Computed values

an isolated pair of neutral F and Zn atoms, lowest electronic state found, relative to the separate atoms / scalar-relativistic ωB97M-V (remark: not checked against measurements) / pair interaction energy at an interatomic distance of 0.15 Å: 9159.4 eV / pair interaction energy at an interatomic distance of 0.2 Å: 5203.8 eV / pair interaction energy at an interatomic distance of 0.25 Å: 3277.8 eV / pair interaction energy at an interatomic distance of 0.3 Å: 2213.1 eV / pair interaction energy at an interatomic distance of 0.35 Å: 1492.7 eV / pair interaction energy at an interatomic distance of 0.4 Å: 1023.4 eV
anatase-phase TiO2 in which carbon replaces 1 of the titanium atoms in 8 formula units, zero applied stress / DFT (LDA) (remark: the same calculation in r2SCAN+rVV10 missed its lab check; these methods wrongly put other TiO2 phases below rutile) / energy difference ΔE relative to the rutile structure: 43.2 meV per formula unit
amorphous WO3, OH coverage 4.1 nm⁻² (native WOx model), reaction MoCp2H2 → MoH(C5H5)2* + H* (MoCp2H2 = bis(cyclopentadienyl)dihydridomolybdenum), 10 Pa gas pressure, 1.46 nm² cell / transition-state theory on optB88-vdW//r2SCAN+rVV10 (remark: r2SCAN+rVV10 missed its lab check on sticking probabilities; a higher saddle may lie on the way; an unconfirmed saddle; one patch of a glass that a learned potential made; the product can fall back, so it assumes a further step that takes 1 s; with estimated vibrations) / log10 of the site-normalised net rate (s⁻¹) at 150 °C, parallel reactions not considered: -8.4 / log10 of the site-normalised net rate (s⁻¹) at 250 °C, parallel reactions not considered: -7.5 / log10 of the site-normalised net rate (s⁻¹) at 350 °C, parallel reactions not considered: -8.5 / log10 of the site-normalised net rate (s⁻¹) at 450 °C, parallel reactions not considered: -9.3
near-interface Ga dangling bond backed by three N, SiO2 on the polar faces of GaN, 0.7 Å into the GaN from interface 1, the Ga face, (0001), of GaN against SiO2, total charge 0, reaction: Ga-H + HF → Ga-F + H2 / DFT-r2SCAN (remark: one path at one site in one model; the H2 is bound to the site; an end point may not be fully relaxed; the path dips below its end; not checked against measurements) / energy of the final state with respect to the neutral passivated site alone and a free HF molecule: -0.88 eV
hcp-Ru STGB (11-21)[1-100] with F solute, one segregated atom for every 0.84 nm² of boundary / DFT-r2SCAN (remark: only its sign was checked against measurements; the host has moments that may be an artifact) / Rice-Wang change in work of separation per solute atom, solute at its most stable site on either fracture surface (negative if embrittling): -4.51 eV / change in ideal work of separation per area, solute in its most stable free-surface site on either side: -0.86 J/m²
amorphous In-Ga mixed oxide with a molar In-to-Ga ratio of 3:1, O atom (neighbours In at 2.08 Å (which has 5 O), In at 2.08 Å (5 O), In at 2.13 Å (6 O)), pristine, quenched model 2, 1 eV broadening, energies calibrated against the measured ZnO peak / r2SCAN with half a core hole (remark: not checked against measurements; a learned potential made the glass) / O K-edge XANES peak height (absolute cross section, peak 1 of 3): 1.16 Mb / σ_peak (O K-edge, 2nd of 3 peaks): 0.76 Mb / O K-edge XANES peak cross-section (peak 3 of 3): 0.56 Mb
an extra Rh atom in amorphous SiO2, charge 0, mean over cells / DFT-r2SCAN (remark: a learned potential made the glass) / QTAIM charge of Rh at the start of migration: 0.01 e / total magnetization at the starting point of the migration path: 1 Bohr magnetons / nearest-neighbor distance of Rh in the initial state of migration: 2.03 angstrom / E_strain(IS) of the amorphous host, migration: 3.91 eV
amorphous SiOCN with 11% H (modelled as Si40O40N18C10H14), one Kr atom, at one cell's bottleneck, in a ring of 8 Si, 1 C, 2 N and 5 O atoms, centred 2.12 Å from the nearest atom of the undisturbed glass, closest contact Kr to H 2.40 Å / transition-state theory on r2SCAN+rVV10 (remark: not checked against measurements; the glass is a bond-switching model; may hold only below about 10^4 Pa; uncertain by an order of magnitude or more; a real film may be far more permeable) / log₁₀ gas permeability in mol·m/(m²·s·Pa), that cell, dilute limit, 25 °C: -28.6
isolated slab with 8 metal-atom layers built from bulk P21/c ZrO2 in the (-101) orientation, bare slab subjected to a biaxial strain of +3% / one-shot HSE06 on r2SCAN+rVV10 orbitals and geometries (remark: not checked against measurements; the k-mesh can miss a band edge) / ionisation energy (mean of both faces): 7.29 eV / EA (average of both surfaces): 1.68 eV / calculated energy band gap (counting any surface states): 5.61 eV
gas-phase dissociation CuCl(NCMe) → Cu(NCMe) + Cl, NCMe: acetonitrile / B2GP-PLYP-D3(BJ)//ωB97X-D3(BJ) (remark: not checked against measurements) / ΔE_diss(0 K): 5.13 eV
diamond cubic Si, N–As complex (N_Si–As_Si), charge 0, C3v symmetry, local vibrational mode: the only one, 2-fold degenerate / PBEsol at r2SCAN's lattice / harmonic wavenumber for a supercell of 64 lattice sites with single-k-point sampling: 686 1/cm
gas-phase dissociative ionization e⁻ + SiI(OMe)2 → Si(OMe)2⁺ + I + 2 e⁻ / B2GP-PLYP-D3(BJ)//ωB97X-D3(BJ) (remark: not checked against measurements) / 0 K thermochemical threshold energy: 9.78 eV
Cs + Hg system (two neutral atoms in free space), lowest-energy state found, with respect to the isolated atoms / scalar-relativistic ωB97M-V (remark: not checked against measurements) / pair interaction energy at an interatomic distance of 2.6 Å: 1.684 eV / pair interaction energy at an interatomic distance of 2.8 Å: 1.033 eV / pair interaction energy at an interatomic distance of 3 Å: 0.559 eV / pair interaction energy at an interatomic distance of 3.25 Å: 0.222 eV / pair interaction energy at an interatomic distance of 3.5 Å: 0.057 eV / pair interaction energy at an interatomic distance of 3.75 Å: -0.016 eV
wurtzite ZnO, N–Al complex (N_O–Al_Zn), charge 0, Cs symmetry, local vibrational mode: the 2nd highest of 9 / RPBE at r2SCAN's lattice (remark: its lab check passed, but had no case like this) / harmonic wavenumber: 661 1/cm
amorphous HfO2 between TiN(001) electrodes, O atom (bonded to 2 Hf at 1.98 to 2.04 Å and 1 Ti at 2.22 Å; 2.2 Å into the amorphous HfO2 from the electrode's outer plane) in a stack / PBEsol ΔSCF on r2SCAN geometries (remark: atoms' shifts narrowly missed their lab check; one small model of the interface; the stack has a lower, rebuilt form; the shift's zero is unsure by a few tenths of an eV) / O 1s core-level shift with respect to the mean binding energy in a-HfO2 3–5.5 Å from the metal: -0.31 eV / initial-state component of the O 1s BE shift (vs. mean BE 3–5.5 Å from the metal in a-HfO2): -0.07 eV / core-hole screening contribution to the O 1s shift with respect to the average line in the amorphous HfO2 between 3 and 5.5 Å from the metal: -0.24 eV
SiH2Cl2/hydroxylated bixbyite In2O3(111), bridging OH density 3.4 nm⁻², associative (non-dissociative) adsorption at 0.56 nm⁻² / RPBE-D3//r2SCAN+rVV10 (remark: not checked against measurements; a bond of the surface opens) / ΔE_ads (negative means binding): -1.28 eV